Q: What does GGA-PBE give for rhombohedral LiAuTa2O6 (R3, No. 146)?
A: The E_form is -2.25 eV/atom.

When Cd3Sb2 (phase not stated) is measured, the formation enthalpy is -4 kcal/mol, or -0.0347 eV/atom.
Q: What does GGA-PBEsol give for Cd3Sb2 (Pn-3m)?
A: The E_form is 0.15 eV/atom.

Q: What does PET-MAD-S 1.6 (machine-learned potential) give for rhombohedral ScGaN2 (R-3m, No. 166)?
A: The E_form is -1.20 eV/atom.

Task: estimate the GGA-PBE result for Hf3Ti2CN4 (R3m).
Answer: E_form -1.57 eV/atom

Task: estimate the GGA-PBE result for rhombohedral CuScF4 (R-3m, No. 166).
Answer: E_form -2.78 eV/atom

Q: What does PET-OMAD-S (machine-learned potential) give for trigonal Mg4SeTe3 (P3m1, No. 156)?
A: The E_form is -0.91 eV/atom.

Q: What does WC give for tetragonal SrPbZrTiO6 (I-4, No. 82) (remark: doubtful: it includes the strain energy of another functional's geometry)?
A: The E_form is -2.87 eV/atom.

Q: What does rSCAN give for orthorhombic Fe6Co5Ni (Pmmm, No. 47) (remark: doubtful: it includes the strain energy of another functional's geometry)?
A: The E_form is -0.16 eV/atom.

Q: What does GGA-PBE give for orthorhombic PtFeNi6 (Cmmm, No. 65) (remark: doubtful: it includes the strain energy of another functional's geometry)?
A: The E_form is -0.06 eV/atom.

Q: What does DFT-LDA give for ScYO3 (R32) (remark: doubtful: it includes the strain energy of another functional's geometry)?
A: The E_form is -3.87 eV/atom.

Task: estimate the PET-OMAD-S (machine-learned potential) result for monoclinic AuB3P3 (Pm, No. 6).
Answer: E_form 0.19 eV/atom

Q: What does GGA-PBEsol give for tetragonal MgZnSnSe4 (I-4, No. 82)?
A: The E_form is -0.64 eV/atom.

Task: estimate the GGA-PBEsol result for orthorhombic Mn2FePtNi4 (Pmm2, No. 25).
Answer: E_form -0.08 eV/atom

In experiments on InS (Pnnm), the formation enthalpy is -133.9 kJ/mol (298 K).
Q: What does PET-OMAD-S (machine-learned potential) give for monoclinic indium monosulfide (InS) (C2/m, No. 12) (remark: doubtful: it includes the strain energy of another functional's geometry)?
A: The E_form is -0.53 eV/atom.

Q: What does r²SCAN give for FeBN2 (P-6m2) (remark: doubtful: it includes the strain energy of another functional's geometry)?
A: The E_form is 0.16 eV/atom.

Task: estimate the GGA-PBE result for rhombohedral MgY4ScIr2 (R-3m, No. 166).
Answer: E_form -0.34 eV/atom